At the dielectric-dependent range-separated hybrid r2SCAN level, Ga on Se's site in free-standing monolayer 2H-WSe2 (remark: such values missed their lab check) shows a (1-/2-) defect level above the top of the valence band of 2.76 eV, a (1-/2-) defect level below the bottom of the conduction band of -0.19 eV and a (-1/-2) transition level referenced to vacuum of -3.00 eV.